First-principles data

Task: estimate the RPBE result for the (010) surface of AlIn5As6 (Cm) (12.7 Å film) (remark: doubtful: it includes the strain energy of another functional's geometry).
Answer: surface energy 0.35 J/m²

Task: estimate the LDA result for Sc substituting for V in MoVS4 (P-6m2) (1 in 4) (remark: doubtful: a missing or small moment may come from starting with too little spin, or none).
Answer: density of states within about 0.4 eV of the Fermi level 0.371 states/eV per atom

Task: estimate the PBE+D3(BJ) result for a freestanding sheet of NbSe2 (niobium(IV) selenide) (R-3m, no. 166) (layer number N = 1).
Answer: mean distance to the nearest neighbour 2.599 Å, height between the outermost atoms 3.369 Å and lattice constant a 3.428 Å

Task: estimate the PBE result for the SrPdZnSi2 (100) surface (I-4m2, no. 119) (t_film = 8.5 Å).
Answer: density of states within about 0.2 eV of the Fermi level 0.414 states/eV per atom